| Formula | System | Theory | Remark | Stretching force constant between W and Ge (the 4 nearest Ge) [eV/Å²] |
|---|---|---|---|---|
| zinc-blende GeSi | W_Si, ordered structure, charge state -1, 1 unpaired electron | DFT (r2SCAN) | the force constants are rough; sensitive to a small gap between the defect's levels | 11.0 |